First-principles data

- BaCaCuS3 [C2/m]: r²SCAN field gradient Vzz (Ba) 3.48 ×10²¹ V/m², field gradient's asymmetry (Ba) 0.28, quadrupole coupling size (Ba) 19.9 MHz, highest NQR line (Ba) 10.1 MHz, field gradient Vzz (Cu) 6.50 ×10²¹ V/m², field gradient's asymmetry (Cu) 0.85
- NbNi4Zn [F-43m]: r²SCAN field gradient Vzz (Nb) 0.00 ×10²¹ V/m², field gradient Vzz (Ni) -4.70 ×10²¹ V/m², field gradient's asymmetry (Ni) 0.00, quadrupole coupling size (Ni) 18.4 MHz, highest NQR line (Ni) 9.21 MHz, field gradient Vzz (Zn) 0.00 ×10²¹ V/m²
- ZnMnF4 [P2_1/c]: r²SCAN+U field gradient Vzz (Zn) 1.83 ×10²¹ V/m², field gradient's asymmetry (Zn) 0.34, quadrupole coupling size (Zn) 5.41 MHz, highest NQR line (Zn) 1.59 MHz, field gradient Vzz (Mn) 3.24 ×10²¹ V/m², field gradient's asymmetry (Mn) 0.08
- Fr2KBr3 [P-3m1]: r²SCAN+rVV10 field gradient Vzz (Fr) -10.4 ×10²¹ V/m², field gradient's asymmetry (Fr) 0.00, field gradient Vzz (K) 0.90 ×10²¹ V/m², field gradient's asymmetry (K) 0.00, quadrupole coupling size (K) 1.31 MHz, highest NQR line (K) 0.657 MHz
- TlAgNpS3 [Cmcm]: r²SCAN field gradient Vzz (Tl) -5.19 ×10²¹ V/m², field gradient's asymmetry (Tl) 0.01, field gradient Vzz (Ag) -7.31 ×10²¹ V/m², field gradient's asymmetry (Ag) 0.02
- Ca2Cu4Al5 [Fmmm]: r²SCAN field gradient Vzz (Ca) 2.25 ×10²¹ V/m², field gradient's asymmetry (Ca) 0.01, quadrupole coupling size (Ca) 2.22 MHz, highest NQR line (Ca) 0.475 MHz, field gradient Vzz (Cu) -1.86 ×10²¹ V/m², field gradient's asymmetry (Cu) 0.56
- Cu2AlSe2S [Cc]: r²SCAN field gradient Vzz (Al) -1.11 ×10²¹ V/m², field gradient's asymmetry (Al) 0.58, quadrupole coupling size (Al) 3.94 MHz, highest NQR line (Al) 1.12 MHz, field gradient Vzz (S) 1.57 ×10²¹ V/m², field gradient's asymmetry (S) 0.82
- CaMgCuGa [C2/m]: r²SCAN field gradient Vzz (Ga) 3.56 ×10²¹ V/m², field gradient's asymmetry (Ga) 0.15, quadrupole coupling size (Ga) 14.7 MHz, highest NQR line (Ga) 7.40 MHz
- Ni2RuRh3 [Fddd]: r²SCAN field gradient Vzz (Ni) 0.94 ×10²¹ V/m², field gradient's asymmetry (Ni) 0.79, quadrupole coupling size (Ni) 3.67 MHz, highest NQR line (Ni) 2.02 MHz
- La4Ni2Pd5 [P2/m]: r²SCAN field gradient Vzz (Ni) 4.55 ×10²¹ V/m², field gradient's asymmetry (Ni) 0.56, quadrupole coupling size (Ni) 17.8 MHz, highest NQR line (Ni) 9.36 MHz
- Sr3Au2In [P4/mmm]: r²SCAN field gradient Vzz (In) -13.4 ×10²¹ V/m², field gradient's asymmetry (In) 0.00, quadrupole coupling size (In) 250 MHz, highest NQR line (In) 41.7 MHz
- ScCu2Au [I4/mmm]: r²SCAN field gradient Vzz (Sc) 3.05 ×10²¹ V/m², field gradient's asymmetry (Sc) 0.00, quadrupole coupling size (Sc) 16.2 MHz, highest NQR line (Sc) 3.48 MHz, field gradient Vzz (Cu) -1.99 ×10²¹ V/m², field gradient's asymmetry (Cu) 0.00
- C17H13NOS2 [P-1]: r²SCAN+rVV10 field gradient Vzz (O) -14.5 ×10²¹ V/m², field gradient's asymmetry (O) 0.12, quadrupole coupling size (O) 8.95 MHz, highest NQR line (O) 2.68 MHz, field gradient Vzz (N) -6.14 ×10²¹ V/m², field gradient's asymmetry (N) 0.16
- Sr2Zr7O16 [R-3]: r²SCAN field gradient Vzz (Sr) -3.74 ×10²¹ V/m², field gradient's asymmetry (Sr) 0.00, quadrupole coupling size (Sr) 27.6 MHz, highest NQR line (Sr) 4.60 MHz
- Pt2Cu5B [Pbam]: r²SCAN field gradient Vzz (B) 1.78 ×10²¹ V/m², field gradient's asymmetry (B) 0.74, quadrupole coupling size (B) 1.75 MHz, highest NQR line (B) 0.950 MHz
- Ta3SeIBr6 [P3m1]: r²SCAN+rVV10 field gradient Vzz (Ta) -22.7 ×10²¹ V/m², field gradient's asymmetry (Ta) 0.09, quadrupole coupling size (Ta) 1737 MHz, highest NQR line (Ta) 372 MHz, field gradient Vzz (Se) -0.36 ×10²¹ V/m², field gradient's asymmetry (Se) 0.00
- KThReN4 [P2_1/m]: r²SCAN field gradient Vzz (K) -2.83 ×10²¹ V/m², field gradient's asymmetry (K) 0.42, quadrupole coupling size (K) 4.12 MHz, highest NQR line (K) 2.12 MHz, field gradient Vzz (Th) 32.4 ×10²¹ V/m², field gradient's asymmetry (Th) 0.96
- TaNb12Pt3 [Pmmm]: r²SCAN field gradient Vzz (Ta) -3.48 ×10²¹ V/m², field gradient's asymmetry (Ta) 0.92, quadrupole coupling size (Ta) 266 MHz, highest NQR line (Ta) 51.9 MHz
- C12H14MoO3Si [P-1]: r²SCAN+rVV10 field gradient Vzz (Mo) -1.62 ×10²¹ V/m², field gradient's asymmetry (Mo) 0.63, quadrupole coupling size (Mo) 0.861 MHz, highest NQR line (Mo) 0.242 MHz, field gradient Vzz (Si) 2.65 ×10²¹ V/m², field gradient's asymmetry (Si) 0.11
- Co(N2H5)2(SO4)2 [P-1]: r²SCAN+U+rVV10 field gradient Vzz (Co) -12.6 ×10²¹ V/m², field gradient's asymmetry (Co) 0.83, quadrupole coupling size (Co) 128 MHz, highest NQR line (Co) 25.4 MHz, field gradient Vzz (S) -0.63 ×10²¹ V/m², field gradient's asymmetry (S) 0.64
- Y3Fe [Cmcm]: r²SCAN field gradient Vzz (Fe) 1.49 ×10²¹ V/m², field gradient's asymmetry (Fe) 0.05
- Ca2Ni12Cu5 [R-3m]: r²SCAN field gradient Vzz (Ca) 1.61 ×10²¹ V/m², field gradient's asymmetry (Ca) 0.00, quadrupole coupling size (Ca) 1.58 MHz, highest NQR line (Ca) 0.339 MHz
- Zr2PdZn [P4/mmm]: r²SCAN field gradient Vzz (Zr) -0.90 ×10²¹ V/m², field gradient's asymmetry (Zr) 0.00, quadrupole coupling size (Zr) 3.82 MHz, highest NQR line (Zr) 1.15 MHz, field gradient Vzz (Pd) -7.67 ×10²¹ V/m², field gradient's asymmetry (Pd) 0.00
- SrNi10P6 [Cmce]: r²SCAN field gradient Vzz (Sr) 3.10 ×10²¹ V/m², field gradient's asymmetry (Sr) 0.79, quadrupole coupling size (Sr) 22.9 MHz, highest NQR line (Sr) 3.61 MHz